1. non-crystalline SiO₂ with 4.1 surface OH groups per square nanometer, bis(acetylacetonato)dicarbonylruthenium adsorbed on a full inhibitor layer of bis(dimethylamino)dimethylsilane (bound by SiMe2(NMe2)2 + H* → SiC4H12N* + C2H7N; 2.1 per nm²), less one molecule per cell,, 1.45 nm² cell: transition-state theory on r²SCAN+rVV10 (remark: not checked against measurements; one patch of a glass that a learned potential made; the reference layer relaxed to a lower form; the slab has a lower form; with estimated vibrations) Arrhenius E_des for intact molecular desorption at 250 °C 0.97 eV, log10 of the attempt frequency for molecular desorption in s⁻¹ at 250 °C 18.7, log10 k_des (k_des in s⁻¹) for desorption of the intact molecule at 150 °C 7.2, log10 k_des (k_des in s⁻¹) for desorption of the intact molecule at 250 °C 9.4, log10 k_des (k_des in s⁻¹) for desorption of the intact molecule at 350 °C 10.9